Calculated properties

Q: What does PBE+D3(BJ) give for CuGaSb$_{2}$Te$_{5}$ (space group P3m1)?
A: The formation enthalpy is -0.11 eV/atom.

Q: What does PET-OMAD-S (machine-learned potential) give for Ag$_{3}$AsCa$_{3}$P$_{2}$ (space group P$\bar{6}$)?
A: The formation enthalpy is -0.81 eV/atom.

Task: estimate the PBE result for SiSn (space group Amm2).
Answer: formation enthalpy 0.35 eV/atom

Task: estimate the PBE result for lanthanum niobate (LaNbO$_{4}$) (space group P$\bar{4}$m2) (remark: doubtful: it includes the strain energy of another functional's geometry).
Answer: formation enthalpy -2.94 eV/atom